{"compound": "reactant complex (RC) for the ligand-exchange reaction WHCl5 + BH3 → WH2Cl4 + BH2Cl in the gas phase", "system": "singlet", "method": "ωB97X-D3(BJ)", "boron–chlorine distance for the bond that the reaction forms [angstrom]": 2.12, "B–Cl Mayer BO (bond made in the reaction)": 0.53}
{"compound": "the transition state of the gas-phase ligand exchange ZrCl4 + BBr3 → ZrBrCl3 + BBr2Cl", "system": "singlet path, step 2 of 2", "method": "ωB97X-D3(BJ)", "boron–chlorine distance for the bond that the reaction forms [angstrom]": 1.79, "B–Cl Mayer BO (bond made in the reaction)": 1.26}